formula & space group & case & theory & remark & result \\
\hline
ThPt4Ge12 & Im-3 & Au substituting for Pt, 1 in 8 & r2SCAN meta-GGA & - & lattice parameter a 8.644 Å; average of the 6 shortest interatomic distances from the doping site 2.561 Å; volume change per atom 0.570 % \\
chromium cobalt arsenide (CrCo$_5$As) & P4/mmm, #123 & - & r2SCAN meta-GGA & doubtful & lattice parameter a 3.635 Å; cell length c 6.189 Å \\